Calculated properties

Within rev-vdW-DF2 on r2SCAN+rVV10 geometries, the reaction Se-Se + CH3OH → Se-OCH3 + H-Se of one molecule with one Se-Se bond in amorphous-phase GeSe₂ (at one 2.36 Å bond picked for a low transition state, with the attacked Se bonded to 1 Ge and 1 Se, and the leaving Se to 1 Se and 1 Ge at an angle of 101° to the bond) (remark: barely checked against measurements; a learned potential made the glass; probably about 0.2 eV too low, to judge by coupled cluster on molecules; a higher saddle may lie on the way) is found to have a transition-state energy relative to the gas-phase molecule and pristine glass of 1.24 eV and an E_act with respect to the molecule's most favorable state next to the bond of 1.57 eV.
Within DD-PBE0 on HSE06 geometries, a Hg_Zr center in monoclinic zirconium(IV) oxide (charge -1, spin 1/2, about C1 symmetry, nucleus: Zr with 7 O at 2.06 to 2.29 Å, 2.11 Å from the atom with the most spin) (remark: this charge is never the stable one; the isotropic part is numerically unsure by about 3 MHz; the isotropic part lacks core polarization) is found to have an a_iso(⁹¹Zr) of 8.23 MHz.
A Hf atom (in a molecule with no bond to the surface; bonded to 4 O) of intact adsorbed Hf(OMe)4 on Ru(0001), with a full layer of H in fcc hollows (coverage 0.99 per nm²) was studied in r2SCAN ΔSCF on r2SCAN+rVV10 geometries (remark: its lab check passed, but had no case like this; its calibration, in a metal, may not carry over; the hole is probably overscreened in this small cell; less sure for a transition metal in a compound), where its Hf 4f7/2 core-level binding energy (CLBE, Fermi-level reference, aligned to one measured peak) equals 16.13 eV.
Within HSE, the O interstitial near the SiO₂/4H-SiC(1-100) interface (1.8 Å from interface 2 inside 4H-SiC, 1 C + 1 Si bonds in charge state +2, 3 Si bonds in charge state -2) (remark: one site in one model; a metastable level; includes a wider rearrangement of the stack; this method missed its lab check) is found to have a -1/-2 trap level above the valence band edge of 4H-SiC of 2.00 eV, a -1/-2 transition level below the CBM of 4H-SiC of 1.13 eV, a -1/-2 trap level above the valence band edge of amorphous SiO₂ of 4.50 eV and a trap depth below the conduction band of amorphous SiO₂, -1/-2 transition of 2.97 eV.
Within binary-encounter-Bethe (BEB) theory on Hartree-Fock orbitals with an ωB97M-V threshold, gaseous ZnMe(OEt) (name: ethoxo(methyl)zinc) (remark: not checked against measurements) is found to have an electron-impact ionization rate constant (Maxwellian EEDF, T_e = 2 eV) of 2.6e-16 m³/s, an electron-impact ionization rate constant (Maxwellian EEDF, T_e = 3 eV) of 2.1e-15 m³/s and an electron-impact ionization rate constant (Maxwellian EEDF, T_e = 5 eV) of 1.5e-14 m³/s.
Within harmonic transition-state theory on RPBE//rev-vdW-DF2, SiCl₂OCH₃* ⟶ SiClOCH₃* + Cl* on the Si-terminated ZrSi₂(021) surface (c < a < b) is found to have a decadic logarithm of the forward rate coefficient in s⁻¹ at 200 °C of 2.0, a decadic logarithm of the forward rate coefficient in s⁻¹ at 300 °C of 3.8, a decadic logarithm of the forward rate coefficient in s⁻¹ at 400 °C of 5.2 and a log10 of the reverse rate coefficient in s⁻¹ per surface site at 300 °C, for unit coverages of the reacting species of -0.2.
Within HSE06 on r2SCAN geometries, an O atom (bonded to 3 In and 1 Ga; 3.14 Å from the defect) at an O vacancy holding one H (charge +1; as H on metal; the missing O was bonded to 2 In and 2 Ga; nearest metals In at 1.9 Å, Ga at 2.0 Å, In at 2.1 Å, Ga at 2.9 Å and Ga at 3.6 Å) in amorphous InGaO_x (In/Ga = 2/1) (remark: such values missed their lab check; a learned potential made the glass; includes a lasting rearrangement of the glass) is found to have a ¹⁷O quadrupole coupling C_Q (eQV_zz/h) of 3.33 MHz.
Within RPBE, a single Sb adatom at an A step (with a square microfacet) of Au(111) (remark: the same calculation in r2SCAN+rVV10 missed its lab check on barriers) is found to have an E_d on the upper terrace (hop mechanism) of 0.123 eV, an E_d for hopping along the lower side of the step edge of 0.544 eV, a step-down diffusion barrier via the hopping mechanism, relative to the upper-edge site of 0.452 eV, an additional step-edge barrier for hopping down, taken as descent saddle energy minus terrace saddle energy of 0.107 eV, an energy barrier for an adatom at the upper step edge to descend by exchange with a step-edge atom of 0.113 eV and a saddle-point energy for step descent by exchange relative to the terrace-diffusion saddle point of -0.233 eV.
Within r2SCAN+rVV10, gadolinium-doped HfO₂ in the polar Pca2_1 phase, Gd on 6.25% of cation sites with compensating V_O on 1.56% of O sites ((111) film, +3% biaxial strain, Hf₃₀Gd₂O₆₃ SQS cell, homogeneous polarization switching via Pbcm with O crossing the cation planes) (remark: 4f levels left out) is found to have a V‡ per cation site of 34.13 Å3 and a theoretical energy gap (at the transition state) of 3.96 eV.
Co(tmeda)Cl2 adsorbed on Si-terminated CoSi2(111) precovered with 6.1 I per nm² (1.49 nm² cell, tmeda: tetramethylethylenediamine) was studied in rev-vdW-DF2 (remark: an adsorbed state may be short-lived), where its sum of net atomic Bader charges over the adsorbate equals 0.06 e, its work function change upon adsorption, ΔΦ equals -0.91 eV and its highest unscaled harmonic adsorbate frequency ω_max equals 3066 cm^-1.
The band of the antisymmetric Si-C stretch of CH3 bonded to Si (mixed with the rock of CH3 bonded to Si; skeletal bend at Si bonded to two C and two O; one mode per cell) at the reacting site after the step O-H* + SiMe3(OEt) → O-SiMe2(OEt)* + CH4 on Q³ α-cristobalite SiO₂(101) surface (4.9 SiOH nm⁻²) (in-plane cell area of 1.6 nm²) was studied in rev-vdW-DF2 (remark: the product may have lower forms), where its average interatomic distance in the bonds that stretch equals 1.857 angstrom.
Within PBE0-D3(BJ)/SMD//B3LYP-D4, the aqueous oxidation of the Ge-H bond of Ge(SiH3)(OH)2-H (a cluster model of SiGe) by H2O2 (3 further explicit waters, etchant at 1 mol/L, multistep oxidation) (remark: this method missed its lab check; the change with temperature is unreliable; ωB97M-V's barriers for Ge and SiGe are far above those from measured etch rates) is found to have a lg(k/s⁻¹) per bond from Eyring theory at 80 °C and c(etchant) = 1 mol/L of -8.5.
Within LC-ωPBE-D3(BJ)/SMD//B3LYP-D4 with no outer waters, the aqueous conversion of [WCl(OH)3(H2O)2] (distorted octahedral, triplet) to [WCl(OH)3(H2O)] (trigonal bipyramidal, triplet) (atom balance closed with H2O(liq)) (remark: not checked against measurements) is found to have a ΔG°(25 °C) of 11.8 kJ mol⁻¹.
Ordered Si-for-P substitution (1 per 8 P sites) in indium monophosphide (No. 216) (F-43m In₈P₇Si cell, zero net charge, (111)[11-2] shear deformation with all other strains free to relax) was studied in GGA-PBEsol, where its true shear stress τ at γ = 1.4% equals 0.23 GPa, its true shear stress τ at γ = 3.5% equals 0.59 GPa, its true shear stress τ at γ = 7% equals 1.16 GPa, its true shear stress τ at γ = 10.5% equals 1.73 GPa, its true shear stress τ at γ = 14% equals 2.23 GPa and its true shear stress τ at γ = 17.5% equals 2.66 GPa.
adsorbed RuH₂ on Al/Ru-terminated RuAl(110) was studied in RPBE//rev-vdW-DF2 (remark: the same calculation in rev-vdW-DF2 missed its lab check; some starts fell apart, so it may be short-lived), where its formation energy referenced to solid ruthenium and H₂ gas equals 0.95 eV.
Al_Si-Al_Si in elemental silicon-I (net spin moment: 1 μB for charge -1, 0 μB for charge -2) was studied in HISS (remark: the pair isn't bound at some charges; this method missed its lab check), where its (-/2-) defect level above the top of the valence band equals 1.29 eV and its (-/2-) defect level below the bottom of the conduction band equals 0.13 eV.
Within rev-vdW-DF2, the band of the rock of CH3 bonded to Si (mixed with the antisymmetric Si-C stretch of CH3 bonded to Si; bend of SH bonded to Ge; the 2nd highest in wavenumber of 3 such; 2 modes per cell) at the reacting site after the step S-H* + SiMe3(NMe2) → S-SiMe3* + HNMe2 on Ge(100)-(2×1), with one SH and one H on each dimer, and every SH on the same side of the row (1.3 nm² cell) (remark: the product may have lower forms) is found to have an intensity-weighted harmonic frequency ΣI_iω_i/ΣI_i of 738 cm^-1.
Within r2SCAN+rVV10, the TaC(110)/wz-AlN(0001)/TaC(110) stack in short circuit (film thickness 8 cation planes, misfit strain taken up by rock-salt TaC, sharp interfaces, no domain walls, P directed away from the interface at plane 1) (remark: not checked against measurements; an electrode reconstructed) is found to have a mean cation Bader charge q_Bader in cation plane 7 of 2.40 e and a mean cation Bader charge q_Bader in cation plane 8 of 2.26 e.
A Zn atom (bonded to 4 O; 3.85 Å from the defect) at an O vacancy (charge +2; the missing O was bonded to 1 Ga and 2 Zn; nearest metals Ga at 2.4 Å, Zn at 2.7 Å, Zn at 2.7 Å, Zn at 2.7 Å and Zn at 2.8 Å) in amorphous GaZnO_x (Ga/Zn = 1/5) was studied in r²SCAN (remark: not checked against measurements; a learned potential made the glass; without the cell's charged background, about 0.2 eV higher per unit of positive charge; with the core hole its sign may differ), where its initial-state contribution to the Zn 1s binding energy shift from the average over Zn atoms in the defect-free film equals 0.20 eV and its Zn 1s binding energy shift in the initial-state approximation, relative to the same atom without the defect equals 0.12 eV.
an undercoordinated As with two Ga neighbours and one As neighbour near the Al₂O₃/GaAs(001) interface with an As-terminated GaAs (1.2 Å into the GaAs from interface 1, the upper As-terminated (001) face of GaAs against Al2O3, total charge 0, reaction: As• + H2O → As-OH + H) was studied in HISS (remark: one path at one site in one model; the released atom ends up bonded, not free; not checked against measurements), where its forward reaction barrier equals 1.05 eV, its reverse activation energy equals 1.16 eV and its energy difference between final and initial states, E_f − E_i equals -0.11 eV.
Within LAK on r2SCAN geometries, an H on metal at an O vacancy holding one H (charge -1; with two electrons trapped on metals) in amorphous oxide with a metal composition of In:Ga:Zn = 4:2:3 (remark: such values missed their lab check, which had only other elements; a learned potential made the glass; most sites may ionize in a larger cell; some sites include a lasting rearrangement of the glass; most sites are probably less stable than at charge +1) is found to have a ²H quadrupole coupling constant magnitude C_Q averaged over the 3 sites where the ²H bonds to 1 In and 1 Zn of 0.067 MHz.
Within rev-vdW-DF2 on r2SCAN+rVV10 geometries, one Br atom on free-standing graphene with a four-atom hole (one C and its three neighbours) whose 6 rim atoms each carry one H (position: landing site) is found to have a total magnetic moment μ_tot (spin contribution) of 1 μB.
Within r²SCAN, I trapped at a vacancy of Ir in IrAl (Pm-3m) (I next to 8 Al and 6 Ir) (remark: the real crystal is probably full of vacancies, unlike this ideal one) is found to have a minimum I-Al distance of 2.74 angstrom, a minimum I-Ir distance of 3.02 angstrom and a d(I–V_Ir) with the vacancy at the nearest ideal Ir site of 0.00 angstrom.
one Sc atom on free-standing monolayer h-BN with a 21.8° tilt boundary of pentagons and heptagons, with N-N bonds (at the transition state for passing through) was studied in r2SCAN+rVV10 (remark: the highest hop lies on one face, not in the crossing), where its h above the central plane of the sheet equals 2.07 angstrom, its QTAIM charge of Sc equals 0.48 e, its Sc magnetic moment (Hirshfeld) equals 2.21 μB, its net spin magnetization equals 3 μB, its minimum Sc–N distance equals 2.44 angstrom and its minimum Sc–B distance equals 2.65 angstrom.
Within rev-vdW-DF2, Al(C2H5)3 adsorbed on Al/Rh-terminated RhAl(110) precovered with 4.0 C2H5 per nm² (1.01 nm² cell) (remark: it may split as it lands) is found to have a sum of net atomic Bader charges over the adsorbate of 0.24 e, a work function change upon adsorption, ΔΦ of 0.00 eV and a highest unscaled harmonic adsorbate frequency ω_max of 3038 cm^-1.
the dissociation of adsorbed HfHF into adsorbed HfH and F on the Hf/N-terminated HfN(100) surface was studied in harmonic transition-state theory on r2SCAN+rVV10//rev-vdW-DF2 (remark: the same calculation in rev-vdW-DF2 missed its lab check on barriers), where its decadic logarithm of the forward rate coefficient in s⁻¹ at 200 °C equals -4.0, its decadic logarithm of the forward rate coefficient in s⁻¹ at 300 °C equals -1.1, its decadic logarithm of the forward rate coefficient in s⁻¹ at 400 °C equals 1.0 and its log10 of the reverse rate coefficient in s⁻¹ per surface site at 300 °C, for unit coverages of the reacting species equals 5.1.
Within transition-state theory with Eckart tunneling on PW6B95-D3(BJ)//ωB97X-D3(BJ), the gas-phase ligand exchange MoH2(EtCp)2 + Zn(C2H5)2 → MoH(C2H5)(EtCp)2 + ZnH(C2H5) (remark: not checked against measurements) is found to have a log₁₀ of the second-order rate constant (cm³ molecule⁻¹ s⁻¹) in the infinite-pressure limit at 100 °C of -41.2, a log₁₀ of the second-order rate constant (cm³ molecule⁻¹ s⁻¹) in the infinite-pressure limit at 200 °C of -36.0, a log₁₀ of the second-order rate constant (cm³ molecule⁻¹ s⁻¹) in the infinite-pressure limit at 300 °C of -32.5 and a log₁₀ of the second-order rate constant (cm³ molecule⁻¹ s⁻¹) in the infinite-pressure limit at 400 °C of -30.1.
Within RPBE on r2SCAN+rVV10 geometries, a shorted capacitor of polar (Pca21) Hf0.5Zr0.5O2 (001) between B-ended TiB2(0001) electrodes (8 cation planes thick, ordered alloy, AlB2-type TiB2 strained to fit the film, abrupt single-domain model, polarization counted from cubic fluorite) (remark: the same calculation in HSE06 missed its lab check) is found to have an n-type Schottky barrier with polarisation pointing towards the interface of 2.79 eV and a p-type SBH (polarization into the interface) of 1.42 eV.
Within rev-vdW-DF2, Rh(acac)3(ads) → Rh(CH₃C(O)CHC(CH₂)O)(acac)2(ads) + H(ads) on B-precovered Rh(211) (11.2 B/nm²) (1.78 nm² cell, acac: acetylacetonate) (remark: this method missed its lab check on clean surfaces' barriers; the surface itself rearranges) is found to have a transition-state energy relative to the adsorbed reactant of 0.80 eV.
Within r²SCAN, a Fᵢ center in cubic calcium difluoride (net spin moment: 0 μB for charge +1, 1 μB for charge 0) (remark: the spin is unsure; may be a broken-symmetry spin state; one charge would lose its carrier to a band) is found to have a generalised configuration coordinate offset ΔQ between the +1 and 0 charge states of 9.42 amu^½ Å and a largest single-atom relaxation between charge states +1 and 0 of 1.73 angstrom.
Cl-substituted 2H-WS₂ (P63/mmc, 2.08% of S replaced, N_Cl = 7.7×10²⁰ cm⁻³) (3D bulk layered phase, charge-neutral ordered dopants, undoped r2SCAN+rVV10 cell, 3m dopant site, no spin-orbit) was studied in r2SCAN on r2SCAN+rVV10 geometries (remark: not checked against measurements; another form is close in energy, and other methods may prefer it; one dopant per cell can't show mixed charge states), where its number of free electrons donated by each dopant atom equals 1.
Within harmonic transition-state theory on RPBE//rev-vdW-DF2, the dissociation step Mo(NH₃)Br(ad) → MoBr(ad) + NH₃(ad) on β-Mo₂N(001) with mixed Mo/N termination (remark: the program warned about an electronic state) is found to have a log10 of the reverse rate coefficient in s⁻¹ per surface site at 300 °C, for unit coverages of the reacting species of 7.3.